DFT results

Formula	Space group	Case	Method	Result	experimental value
scandium mononitride	P6₃mc	lattice parameters set to InN values	LDA	Hill shear modulus 53.43 GPa; Hill Young's modulus E_H 137.5 GPa; elastic modulus C11 192.9 GPa; elastic modulus C12 84.38 GPa; elastic modulus C13 73.73 GPa	-
CoNi₃	Cmmm	-	MEAM (force field)	Hill shear modulus 95.01 GPa; Hill Young's modulus E_H 246.8 GPa; Poisson's ratio from the Hill-averaged bulk and shear moduli 0.299; polycrystalline longitudinal sound velocity 6.103 km s⁻¹; polycrystalline shear wave velocity 3.269 km s⁻¹; θ_D from elastic constants 489.1 K	-
CoFeNi₂	R-3m	-	SevenNet-l3i5 (machine-learned potential)	Hill shear modulus 90.74 GPa; Hill Young's modulus E_H 218.8 GPa; elastic modulus C11 273.1 GPa; elastic modulus C12 50.31 GPa; elastic modulus C13 26.13 GPa; elastic modulus C33 368.2 GPa	-
osmium diselenide	Pnnm	lattice parameters set to FeSe₂ values	PET-OMat-S+D3(BJ) (machine-learned potential)	Hill shear modulus 100.6 GPa; Hill Young's modulus E_H 271.0 GPa	-
Ga2BP3	P3m1	-	PET-OMAD-S (machine-learned potential)	Hill shear modulus 57.49 GPa; Hill Young's modulus E_H 144.1 GPa; elastic modulus C11 170.5 GPa; elastic modulus C12 58.25 GPa; elastic modulus C13 50.67 GPa; elastic modulus C33 221.4 GPa	-
AsCa₂Cl	P3m1	-	GGA-PBEsol	Hill shear modulus 10.50 GPa; Hill Young's modulus E_H 28.71 GPa; elastic modulus C11 61.81 GPa; elastic modulus C12 21.42 GPa; elastic modulus C13 23.18 GPa	-
Al₅As₄P	R3m	-	GFN1-xTB (tight binding)	Hill shear modulus 29.46 GPa; Hill Young's modulus E_H 77.18 GPa; elastic modulus C11 114.7 GPa; elastic modulus C12 48.31 GPa; elastic modulus C13 40.20 GPa; elastic modulus C33 122.5 GPa	-
Sr	Im-3m	-	MACE-MPA-0 (machine-learned potential)	Hill shear modulus 4.11 GPa; Hill Young's modulus E_H 11.06 GPa; elastic modulus C11 12.24 GPa; elastic modulus C12 11.78 GPa; elastic modulus C44 12.62 GPa; Poisson's ratio from the Hill-averaged bulk and shear moduli 0.346	Sr (fcc, Fm-3m): Poisson's ratio = 0.28 (polycrystal, derived from measured elastic moduli); Sr (α (A1), Fm-3m): Young's modulus = 15.7 GPa (298 K); Sr (α (fcc), Fm-3m): shear modulus = 6.2 GPa
Co₅NiTa₂Ti₂	P4mm	-	PET-OMat-S (machine-learned potential)	Hill shear modulus 64.66 GPa; Hill Young's modulus E_H 173.1 GPa; elastic modulus C11 230.9 GPa; elastic modulus C12 171.9 GPa; elastic modulus C13 132.9 GPa; elastic modulus C33 273.0 GPa	-
InGaSeTe	P-6m2	-	PBE+D3(BJ)	Hill shear modulus 15.72 GPa; Hill Young's modulus E_H 39.54 GPa; elastic modulus C11 67.74 GPa; elastic modulus C12 19.92 GPa; elastic modulus C13 11.12 GPa	-
AlAuGa	F-43m	-	SevenNet-l3i5 (machine-learned potential)	Hill shear modulus 9.75 GPa; Hill Young's modulus E_H 28.15 GPa; elastic modulus C11 95.61 GPa; elastic modulus C12 77.62 GPa; elastic modulus C44 10.28 GPa; Poisson's ratio from the Hill-averaged bulk and shear moduli 0.444	-
Cr₃FeO₆	R3	-	rigid-ion Morse (force field)	Hill shear modulus 114.8 GPa; Hill Young's modulus E_H 296.2 GPa; elastic modulus C11 390.9 GPa; elastic modulus C12 167.0 GPa; elastic modulus C13 163.9 GPa; elastic modulus C33 350.8 GPa	-